Computed values

In2Si2S5O in Cm was studied in PBEsol, where its aggregate shear-wave velocity VS equals 2.920 km s⁻¹ and its Debye temperature ΘD from the average sound velocity equals 356.4 K.
Within r2SCAN, Cu₂CaSiS₃Se in Cm is found to have an aggregate shear-wave velocity VS of 2.350 km s⁻¹ and a Debye temperature ΘD from the average sound velocity of 288.4 K.
Within PBEsol, the Pd-Ni-Cu-Sn compound PdNiCuSn in Pmmm is found to have an aggregate shear-wave velocity VS of 2.408 km s⁻¹ and a Debye temperature ΘD from the average sound velocity of 334.3 K.
Within r2SCAN, Al₂STe₂ in Imm2 is found to have an aggregate shear-wave velocity VS of 2.152 km s⁻¹ and a Debye temperature ΘD from the average sound velocity of 229.0 K.
Mg3MnN2O in P4/mmm was studied in PBEsol, where its aggregate shear-wave velocity VS equals 4.995 km s⁻¹ and its Debye temperature ΘD from the average sound velocity equals 744.4 K.
Within PBEsol, the strontium magnesium sulfide SrMgS₂ in Pmmn is found to have an aggregate shear-wave velocity VS of 3.014 km s⁻¹ and a Debye temperature ΘD from the average sound velocity of 352.7 K.
Within r2SCAN, Ga₄AlN₂As₃ in Imm2 is found to have an aggregate shear-wave velocity VS of 3.361 km s⁻¹ and a Debye temperature ΘD from the average sound velocity of 429.9 K.
Within PBEsol, the chromium aluminum nitride Cr₂AlN in P6₃/mmc is found to have an aggregate shear-wave velocity VS of 4.143 km s⁻¹ and a Debye temperature ΘD from the average sound velocity of 623.2 K.
the lutetium scandium silicide LuScSi₂ in Amm2 was studied in PBEsol, where its aggregate shear-wave velocity VS equals 3.414 km s⁻¹ and its Debye temperature ΘD from the average sound velocity equals 425.1 K.
Within PBEsol, Mn₂Ru₄SiGe in P4/mmm is found to have an aggregate shear-wave velocity VS of 3.595 km s⁻¹ and a Debye temperature ΘD from the average sound velocity of 511.0 K.
Within PBEsol, B3AlSb3As in Pmm2 is found to have an aggregate shear-wave velocity VS of 3.384 km s⁻¹ and a Debye temperature ΘD from the average sound velocity of 416.4 K.
BaSrCdLaTe₄ in Imma (Imma site ordering, fraction of unlike pairs = 100%) was studied in SevenNet-0 (machine-learned potential), where its aggregate shear-wave velocity VS equals 1.500 km s⁻¹ and its Debye temperature ΘD from the average sound velocity equals 151.2 K.
VFePd4 in Cmmm was studied in PBEsol (remark: doubtful), where its aggregate shear-wave velocity VS equals 2.806 km s⁻¹ and its Debye temperature ΘD from the average sound velocity equals 390.0 K.
the magnesium hafnium zirconium nitride Mg₂HfZrN₄ in P2/m was studied in PBEsol, where its aggregate shear-wave velocity VS equals 4.414 km s⁻¹ and its Debye temperature ΘD from the average sound velocity equals 649.0 K.
Within r2SCAN, the aluminum gallium nitride AlGaN₂ in P3m1 is found to have an aggregate shear-wave velocity VS of 5.062 km s⁻¹ and a Debye temperature ΘD from the average sound velocity of 754.5 K.
the Mg-Fe-Ga compound Mg₂Fe₃Ga in R-3m was studied in r2SCAN, where its aggregate shear-wave velocity VS equals 3.110 km s⁻¹ and its Debye temperature ΘD from the average sound velocity equals 418.8 K.
Sc4PSeS2 in Imma (Imma order with 62% unlike pairs) was studied in PET-OMat-S (machine-learned potential), where its aggregate shear-wave velocity VS equals 3.584 km s⁻¹ and its Debye temperature ΘD from the average sound velocity equals 446.0 K.
the Nb-Ni compound Nb₂Ni in Fmmm was studied in PBEsol, where its aggregate shear-wave velocity VS equals 2.759 km s⁻¹ and its Debye temperature ΘD from the average sound velocity equals 373.7 K.
the lead mercury telluride Pb₃HgTe₄ in C2/c (P1 site ordering, fraction of unlike pairs = 42%) was studied in GFN1-xTB (tight binding), where its aggregate shear-wave velocity VS equals 2.086 km s⁻¹ and its Debye temperature ΘD from the average sound velocity equals 224.5 K.
the zinc iridium fluoride ZnIrF₆ in P-31c was studied in PBEsol, where its aggregate shear-wave velocity VS equals 1.958 km s⁻¹ and its Debye temperature ΘD from the average sound velocity equals 280.7 K.
Within PET-OMat-S (machine-learned potential), the hafnium zirconium molybdenum silicide HfZr₃Mo₂Si₄ in Immm is found to have an aggregate shear-wave velocity VS of 3.840 km s⁻¹ and a Debye temperature ΘD from the average sound velocity of 491.4 K.
Within HISS, the Ba-Ag compound BaAg₂ in Cmmm is found to have an aggregate shear-wave velocity VS of 1.491 km s⁻¹ and a Debye temperature ΘD from the average sound velocity of 157.9 K.
the manganese iron gallium sulfide Mn₂Fe₃GaS₈ in R-3m was studied in PBEsol, where its aggregate shear-wave velocity VS equals 2.773 km s⁻¹ and its Debye temperature ΘD from the average sound velocity equals 368.8 K.
the Zr-Pt-Ag compound ZrPt₆Ag in Amm2 was studied in SevenNet-l3i5 (machine-learned potential), where its aggregate shear-wave velocity VS equals 1.823 km s⁻¹ and its Debye temperature ΘD from the average sound velocity equals 240.9 K.
C6N4 in P-43m was studied in rVV10, where its aggregate shear-wave velocity VS equals 10.10 km s⁻¹ and its Debye temperature ΘD from the average sound velocity equals 1753 K.
Within PBEsol, UPd2Si2 in I4/mmm is found to have an aggregate shear-wave velocity VS of 2.504 km s⁻¹ and a Debye temperature ΘD from the average sound velocity of 328.9 K.
Within PBEsol, Ga₄PAs₃ in Amm2 is found to have an aggregate shear-wave velocity VS of 3.004 km s⁻¹ and a Debye temperature ΘD from the average sound velocity of 354.0 K.
the vanadium nickel phosphide V₆NiP in P-3 was studied in PET-OMat-S (machine-learned potential), where its aggregate shear-wave velocity VS equals 3.825 km s⁻¹ and its Debye temperature ΘD from the average sound velocity equals 545.9 K.
Li3NpS4 in C2/c was studied in MACE-MPA-0 (machine-learned potential), where its aggregate shear-wave velocity VS equals 2.275 km s⁻¹ and its Debye temperature ΘD from the average sound velocity equals 282.0 K.
GdSiO in C2/m was studied in r2SCAN, where its aggregate shear-wave velocity VS equals 3.276 km s⁻¹ and its Debye temperature ΘD from the average sound velocity equals 414.4 K.
the V-Cu compound VCu₃ in P6₃/mmc (in the unit cell of VPd₃) was studied in r2SCAN, where its aggregate shear-wave velocity VS equals 2.018 km s⁻¹ and its Debye temperature ΘD from the average sound velocity equals 275.4 K.
Within PBEsol, the Pd-Co-Ni-In compound Pd₄CoNiIn₆ in I4/mmm is found to have an aggregate shear-wave velocity VS of 1.973 km s⁻¹ and a Debye temperature ΘD from the average sound velocity of 260.8 K.